First-principles data

Q: What does PBEsol on r2SCAN geometries give for Ta in solid solution in cubic Mo-Al compound Mo₃Al (space group No. 223) (chemical potentials bounded by the elemental phases or spontaneous vacancy formation, competing compounds not considered) (remark: the same calculation in r2SCAN missed its lab check; this route is in doubt)?
A: The Mo-rich equilibrium activation enthalpy of diffusion via V_Mo, with its most stable site as the zero of energy is 6.88 eV and the equilibrium activation energy for diffusion by the Mo vacancy mechanism, relative to its most stable site (Al-rich limit) is 6.56 eV.

Q: What does HSE06 give for Pb on Zr's site in monoclinic ZrO2 (space group P21/c) (net spin 1 μB at charge +1 and 0 μB at charge 0) (remark: such values missed their lab check)?
A: The effective mode energy in charge state +1, one-dimensional +1/0 configuration coordinate is 32 meV, the structural relaxation energy of the q = 0 state from the atomic positions of the q = +1 state is 1.48 eV, the S (q = 0, from the q = +1 geometry) is 35, the effective mode energy in charge state 0, one-dimensional +1/0 configuration coordinate is 38 meV and the photoluminescence linewidth at 0 K for recombination of a conduction-band electron with the defect in charge state +1 is 0.67 eV.

Task: estimate the r2SCAN result for tetragonal titanium monoaluminide (space group No. 123) (L1_0 structure, uniaxial strain normal to (001), lateral lattice fixed) (remark: run without spin, though a magnetic state lies lower at the highest stress; past the first instability in r2SCAN).
Answer: tensile Cauchy stress σ at a strain of 6% 9.99 GPa, tensile Cauchy stress σ at a strain of 9% 14.0 GPa, tensile Cauchy stress σ at a strain of 12% 17.4 GPa, tensile Cauchy stress σ at a strain of 15% 20.1 GPa, tensile Cauchy stress σ at a strain of 18% 22.5 GPa and tensile Cauchy stress σ at a strain of 21% 24.6 GPa

Q: What does r2SCAN on rescaled RPBE geometries give for one phosphorus atom captured by a single vacancy in cubic nickel (space group No. 225) (ferromagnetic, P coordinated by 12 Ni, including the vacancy formation energy, referenced to PH₃ with H₂ released) (remark: not checked against measurements; this functional tends to overestimate metals' moments)?
A: The solution energy without ZPE correction is -0.69 eV and the solution energy including RPBE zero-point energy is -0.90 eV.

Q: What does PBE0-D3(BJ)/SMD//B3LYP-D4 give for Sn–O bond cleavage by HCl in the tin silicate cluster model SnF₃-OSi(OH)₃ in aqueous solution (with 3 extra waters treated explicitly, 1 mol L⁻¹ preassembled etchant, metal first coordinates the incoming group) (remark: this method missed its lab check; the metal has fewer neighbors than in many solids, so may react far more easily than its film; the metal may hold too few waters; ωB97M-V's barriers on metals are below measured ones; forms with a further bridge, which can be much lower, were left out)?
A: The Gibbs free energy of activation ΔG‡ at 25 °C for the greatest climb from the reactants or any previously reached minimum is 53.9 kJ mol⁻¹ and the log₁₀(k_TST/s⁻¹) per bond (25 °C, [preassociated etchant] = 1 M) is 3.3.

Q: What does r2SCAN give for V on Nb's site in NbSi2 (space group P6222) (rich limits set by the pure elements or spontaneous vacancies, ignoring other compounds) (remark: not checked against measurements)?
A: The solution energy of V under Nb-rich conditions, relative to bulk V is 0.51 eV and the solution energy of V under Si-rich conditions, relative to bulk V is -1.09 eV.

Q: What does PBEsol on r2SCAN geometries give for K replacing Ti in AlTi2N (space group #194) (remark: not checked against measurements)?
A: The defect formation energy of dissolved K, chemical potentials fixed by bulk K and bulk Ti is 6.03 eV.

Q: What does r2SCAN give for an O atom (bonded to 3 Ga; 1.97 Å from the defect) at an O vacancy (charge +2; the missing O was bonded to 4 Ga; nearest metals Ga at 2.1 Å, Ga at 2.1 Å, Ga at 2.3 Å, Ga at 2.4 Å and Ga at 3.1 Å) in Ga₂O₃ with an amorphous structure (remark: such values missed their lab check; a learned potential made the glass)?
A: The C_Q (e²qQ/h) of ¹⁷O is 5.48 MHz and the quadrupolar asymmetry is 0.67.

Q: What does r2SCAN+rVV10 give for a zirconium adatom on platinum (111) (remark: the program warned about an electronic state)?
A: The shortest distance to an Pt atom at the most stable adsorption site is 2.45 angstrom, the vertical distance above the outermost atom of the clean surface, at the minimum-energy site is 1.81 angstrom, the net Bader charge at the lowest-energy adsorption site is 1.64 e, the adatom local spin magnetic moment, magnitude, by Hirshfeld analysis at the energetically most favorable site is 0.00 Bohr magnetons and the ΔE(hcp − fcc) is -0.070 eV.

Q: What does r2SCAN on r2SCAN+rVV10 geometries give for intact adsorbed hexafluorobutadiene on bare W(110) surface (areal coverage of 0.88 per square nanometer) (remark: at best metastable, as a reacted form is lower)?
A: The work function of the adsorbate-covered surface is 5.34 eV.

Task: estimate the PBEsol ΔSCF on r2SCAN+rVV10 geometries result for a C atom (bonded to H, 2 C and Pt) of intact adsorbed Pt(MeCp)Me3 on bare, unpassivated (10-10) GaN (areal coverage of 1.01 per square nanometer) (remark: its lab check passed, but had no case like this; partly dissociated, with a bond stretched by over 18%; at best metastable, as a reacted form is lower).
Answer: C 1s binding energy (referenced to the vacuum level of the adsorbate-free surface, calibrated to one measured line) 289.22 eV

Q: What does PBEsol ΔSCF on r2SCAN+rVV10 geometries give for a C atom (bonded to H, 2 C and Hf; one of 6 alike) of intact adsorbed HfCp2Me2 on bare Ru(0001) (coverage 0.99 per nm²) (remark: not checked against measurements; partly dissociated, with a bond stretched by over 18%)?
A: The core-level C 1s binding-energy shift (relative to C bonded to H, 2 C and Hf in gaseous HfCp2Me2, after adding the adsorbate-free surface's work function) is -0.51 eV.